Q: What does r2SCAN meta-GGA give for monoclinic (P21/c) HfO2 with Ti on 18.8% of the cation sites (stress-free, one quasi-random Hf26Ti6O64 cell)?
A: The mean static k value at fixed strain is 20.8, the lowest eigenvalue of the clamped static dielectric tensor is 16.1, the intermediate principal value of the clamped static dielectric tensor is 21.3 and the highest principal static relative permittivity at constant strain is 24.9.

Q: What does HSE06 hybrid DFT give for P21/c-phase ZrO2 with 6.25% of cation sites La, 3.12% of cation sites Ti and 1.56% of O sites vacant to compensate charge (zero external stress, random alloy modelled by one Zr29La2TiO63 SQS)?
A: The mean static k value at fixed strain is 20.6, the lowest eigenvalue of the clamped static dielectric tensor is 17.9, the intermediate principal value of the clamped static dielectric tensor is 21.0 and the highest principal static relative permittivity at constant strain is 22.8.

Task: estimate the r²SCAN+rVV10 result for gadolinium-doped tetragonal ZrO2 (space group P42/nmc) with Gd on 6.25% of its cation sites and compensating vacancies on 1.56% of its O sites (coherent with the (001) plane of the polar phase at +2% biaxial strain, in its own most stable orientation, one SQS supercell (Zr30Gd2O63)) (remark: this method missed its lab check; the tetragonal cell is distorted, and is tetragonal only on average; functionals disagree widely).
Answer: mean static k value at fixed strain 37.4, out-of-plane static permittivity at fixed strain, fourfold axis in plane 34.1, lowest eigenvalue of the clamped static dielectric tensor 18.6, intermediate principal value of the clamped static dielectric tensor 32.1 and highest principal static relative permittivity at constant strain 61.5

Q: What does r2SCAN meta-GGA give for calcium-doped tetragonal Hf0.5Zr0.5O2 (space group P42/nmc) with Ca on 6.25% of its cation sites and compensating vacancies on 3.12% of its O sites (coherent with the (001) plane of the polar phase at 0% biaxial strain, in its own most stable orientation, one SQS supercell (Hf15Zr15Ca2O62)) (remark: the same calculation in r2SCAN+rVV10 missed its lab check; the tetragonal cell is distorted, and is tetragonal only on average)?
A: The mean static k value at fixed strain is 34.0, the out-of-plane static permittivity at fixed strain, fourfold axis in plane is 41.4, the lowest eigenvalue of the clamped static dielectric tensor is 24.4, the intermediate principal value of the clamped static dielectric tensor is 30.9 and the highest principal static relative permittivity at constant strain is 46.6.

Q: What does r²SCAN+rVV10 give for erbium-doped tetragonal ZrO2 (space group P42/nmc) with Er on 18.8% of its cation sites and compensating vacancies on 4.69% of its O sites (zero external stress, random alloy modelled by one Zr26Er6O61 SQS) (remark: this method missed its lab check; nearer to cubic than to tetragonal)?
A: The mean static k value at fixed strain is 32.4, the lowest eigenvalue of the clamped static dielectric tensor is 30.2, the intermediate principal value of the clamped static dielectric tensor is 32.8 and the highest principal static relative permittivity at constant strain is 34.2.

Task: estimate the r²SCAN+rVV10 result for ZrO2:Sr (3.12 cat%) in the monoclinic P21/c phase with compensating V_O on 1.56% of sites (coherent with the (001) plane of the polar phase at -2% biaxial strain, in its own most stable orientation, one SQS supercell (Zr31SrO63)) (remark: not checked against measurements).
Answer: mean static k value at fixed strain 19.0, static relative permittivity perpendicular to the film plane, strain held fixed, long axis along the normal and twofold axis lying in the plane 16.4, one third of the trace of the optical dielectric tensor 4.87, lowest eigenvalue of the clamped static dielectric tensor 16.1, intermediate principal value of the clamped static dielectric tensor 20.0 and highest principal static relative permittivity at constant strain 20.8

Task: estimate the r²SCAN+rVV10 result for polar orthorhombic (Pca21) Hf0.5Zr0.5O2 with Gd on 6.25% of the cation sites and compensating vacancies on 1.56% of the O sites ((111) film, in-plane biaxial strain -1%, a single quasi-random Hf15Zr15Gd2O63 configuration) (remark: not checked against measurements).
Answer: mean static k value at fixed strain 22.4, ε_zz^S (static, z along the film normal) 22.8, one third of the trace of the optical dielectric tensor 4.84, clamped static relative permittivity along a (long axis) 19.5, constant-strain static dielectric constant, b-axis component 23.5 and ε_33^S (static, polar axis c) 24.3

Q: What does DFT-LDA give for barium-doped tetragonal Hf0.5Zr0.5O2 (space group P42/nmc) with Ba on 3.12% of its cation sites and compensating vacancies on 1.56% of its O sites (coherent with the (111) plane of the polar phase at +3% biaxial strain, in its own most stable orientation, one SQS supercell (Zr16Hf15BaO63)) (remark: the same calculation in r2SCAN+rVV10 missed its lab check; the tetragonal cell is distorted, and is tetragonal only on average)?
A: The mean static k value at fixed strain is 28.0, the clamped static out-of-plane κ for a fourfold axis about 55° to the film normal is 24.5, the lowest eigenvalue of the clamped static dielectric tensor is 23.4, the intermediate principal value of the clamped static dielectric tensor is 28.5 and the highest principal static relative permittivity at constant strain is 31.9.